* intermediate in the aqueous cleavage of the Hf-N bond of HfF3-NHHf(OH)3 (a cluster model of the oxidised surface of a nitride of Hf) by F⁻, 3 further explicit waters, etchant at 1 mol/L, a path on which the metal first binds the new group; at this point: with the bond whole and a new group other than water on the metal: B3LYP-D4/C-PCM Hf–N distance to the leaving group 2.302 Å, Hf–O bond distance (new bond) 2.091 Å, angle θ between the newly formed bond and the bond to the leaving group (LG) 88 deg